Computed values

Q: What does SCAN give for Se in C2/m (at 1.5 GPa) (remark: doubtful: it includes the strain energy of another functional's geometry)?
A: The enthalpy with the P3121 phase taken as zero is 145.2 meV atom⁻¹.

Task: estimate the PET-OMat-S (machine-learned potential) result for aluminium antimonate in P2_1, No. 4 (pressurized to 1.5 GPa).
Answer: enthalpy with the P3121 phase taken as zero 45.87 meV atom⁻¹